First-principles data

With ωB97M-V//r²SCAN+rVV10 with a CCSD(T) cluster correction, we obtain for the etch step (*O)SiF3 + Cl2(g) → *OCl + SiClF3(g) (Cl2 breaking the last Si-O back bond; once the site has reacted with 2 HF) on non-crystalline SiO2 with 4.1 F atoms per square nanometre (initial Si site coordination: 3 F at 1.56/1.57/1.57 Å + 1 O at 1.60 Å, A_cell = 1.45 nm²) (remark: not checked against measurements; one patch of a glass that a learned potential made; one site of one small amorphous model; the surface is metastable, as it has a lower form) an E_ads of the reactant prior to reaction (more negative = stronger binding) of -0.23 eV, a reaction energy ΔE = E(separated products) − E(separated reactants) of 1.87 eV and an energy change from the separated reactants to the products as adsorbed, desorption not included of 1.59 eV.